DFT results

Task: estimate the GGA-PBEsol result for Al<sub>2</sub>GaN<sub>3</sub> [I-4m2].
Answer: a 3.129 angstrom, cell parameter along the c axis 13.22 angstrom, crystal density 4.251 g/cm³ and average nearest-neighbour interatomic distance 1.904 angstrom